Calculated properties

When Zr on Si's site next to a vacancy of O in alpha-quartz SiO2 in P3221 (net spin 0 μB at charge 0 and 1 μB at charge -1) is calculated with HISS, the mass-weighted structural difference ΔQ = (Σ m_i ΔR_i²)^½ between charge states 0 and -1 is 2.34 amu^½ Å and the maximum atomic displacement between charge states 0 and -1 is 0.19 angstrom. When a Ga atom (neighbours O at 1.81, 1.82, 1.87 and 1.90 Å; nearest metal Zn at 2.80 Å) in amorphous 2:1:3 indium-gallium-zinc oxide (sample 5, generated by quenching, no defect introduced) is calculated with LAK ΔSCF on r2SCAN geometries (remark: not checked against measurements; a learned potential made the glass), the Ga 2p binding energy relative to the average for gallium in the defect-free film is 0.21 eV. We ran r2SCAN with HSE06 band edges on an O interstitial (O(i)) in cubic Al3InP4 in P-43m (ordered alloy, at the chemical-potential limit that minimizes the defect formation energy, μ_O = -4.52 eV referenced to the element) (remark: a lower state may be missing; not checked against measurements) and found that its defect formation energy of the 0 charge state for E_F at the valence band edge is 2.63 eV, its defect formation energy of the -2 charge state for E_F at the valence band edge is 5.88 eV and its energy of defect formation with the Fermi level at the gap centre is 2.63 eV. We ran RPBE//r2SCAN+rVV10 on the etch reaction FeF3(s) + 3 CH4(g) → Fe(CH3)3(g) + 3 HF(g) of periodic bulk crystal of FeF3 in R-3c (remark: only r2SCAN+rVV10 has a lab check's verdict) and found that its overall energy of reaction per atom etched is 5.45 eV. When the reaction MoO(PhEt)* → Mo(PhEt)* + O* on Mo(321) precovered with 13.2 O per nm² (1.67 nm² cell, PhEt: ethylbenzene) is calculated with rev-vdW-DF2 (remark: this method missed its lab check on clean surfaces' barriers; the layer has a lower arrangement that the search missed; the barrier may be too high, as the path starts above the reactants' lowest state), the activation energy from the adsorbed reactant is 1.86 eV. We ran DFT (PBEsol) on P42/nmc tetragonal ZrO2, Sr on 6.25% of cation sites, compensating O vacancies on 3.12% of O sites (Zr30Sr2O62 SQS supercell, one configuration, matched to the polar phase's (001) plane at 0% biaxial strain, own lowest-energy orientation) (remark: the same calculation in r2SCAN+rVV10 missed its lab check; the tetragonal cell is distorted, and is tetragonal only on average) and found that its relative energy with respect to the ferroelectric Pca2_1 film is -2.6 meV per formula unit. We ran optB88-vdW//rev-vdW-DF2 on the reaction CoCl2* + Si* → CoCl* + SiCl* on Co/Si-terminated CoSi2(110) (remark: this method puts whole depositions too far uphill) and found that its energy of reaction with all species adsorbed separately is -1.00 eV. We ran LAK on r2SCAN geometries on an O atom (bonded to 3 In and 1 Ga; 3.24 Å from the defect) at an O vacancy holding one H (charge +1; as H on metal; the missing O was bonded to 3 In and 1 Ga; nearest metals In at 2.2 Å, In at 2.2 Å, In at 2.2 Å, Ga at 2.3 Å and Ga at 4.0 Å) in non-crystalline In-Ga oxide of metal composition In:Ga = 2:1 (remark: such values missed their lab check; a learned potential made the glass) and found that its ¹⁷O C_Q is 1.84 MHz.